DFT results

MgZr3Zn2NiAl2 in Amm2; AM05; formation energy: -0.43 eV/atom
rhombohedral LaCeTiAlO6 in R3; PBEsol (remark: doubtful); density of states within about 0.4 eV of the Fermi level: 0.844 states/eV per atom
orthorhombic BaIn2 in Imma, +1.5% isotropic strain within the (001) plane; LDA; density of states within about 0.2 eV of the Fermi level: 0.227 states/eV per atom
tetragonal Sc3Ni2Zn in P4/mmm, -1.2% isotropic strain within the (100) plane; PET-OMat-S (machine-learned potential) (remark: without LO-TO splitting); highest zone-center phonon frequency: 262 cm-1
orthorhombic AgRhGeS4 in Imma; PBEsol; calculated smallest direct gap: 0.794 eV
triclinic NaCuHgSiSSe3 in P1; PBEsol; lowest optical phonon at the zone centre (negative if imaginary): 31.61 cm⁻¹
monoclinic Na2ZnHfSeS3 in Cm; PET-OMAD-S (machine-learned potential); lowest optical phonon at the zone centre (negative if imaginary): 64.98 cm⁻¹
triclinic Ag2AlGaS3Te in P1; MACE-MPA-0 (machine-learned potential); formation energy: -0.54 eV/atom